DFT results

With r2SCAN, we obtain for the (10-11) surface of KPt3Ga2 (P6/mmm) a vacuum work function of 4.00 eV.

Calculations on half-Heusler HfCoBi with r²SCAN+rVV10 yield a shear elastic modulus of 76 GPa and an elastic modulus (E) of 193 GPa.